When tetragonal SrRh₂SiAs [I4mm] is calculated with SG4, the volume is 18 Å^3/atom. We ran HSE06 on tetragonal Ta₃Li₂ [I4/mmm] (on the lattice of Ta3Cu2) and found that its calculated E_g is 0.0 eV. When CdI2-type HfS₂ is calculated with PBEsol on HSE06 bands with spin–orbit coupling, the basal-plane hole mobility at 300 K is 9.247 cm² V⁻¹ s⁻¹, the out-of-plane (c-axis) hole mobility at 300 K is 46.95 cm² V⁻¹ s⁻¹, the hole mobility along the stress direction at 300 K is 9.247 cm² V⁻¹ s⁻¹ and the 300 K mobility of holes averaged over directions perpendicular to the stress is 28.10 cm² V⁻¹ s⁻¹. When InScGaY2N5 [Cm] is calculated with PBEsol, the ε_s is 13. When Hf2MoPd [P4/mmm] is calculated with HISS, the calculated E_g is 0.0 eV. When tetragonal Cu₂NiPt [P4/mmm] (on the lattice of Cu2NiCo) is calculated with LDA (VWN) (remark: doubtful: the average over energy may be far from the value at the Fermi level itself, and can even change the other way), the electronic density of states near the Fermi level (within about 0.2 eV) is 0.984 states/eV per atom. When cubic KLaSi₂O₆ [Fm3̄m] is calculated with PBEsol (remark: doubtful), the hole effective mass (harmonic mean over directions) is 0.968 mₑ. We ran r2SCAN on orthorhombic ordered Cd₀.₇₅Mg₀.₂₅S [Amm2] and found that its crystal density is 4.118 g/cc, its ⟨d_NN⟩ is 2.499 Å, its lattice parameter along the a axis is 4.122 Å, its lattice parameter b is 8.238 Å, its c is 11.63 Å and its average nearest-neighbor distance at the 4-coordinate Mg site is 2.467 Å.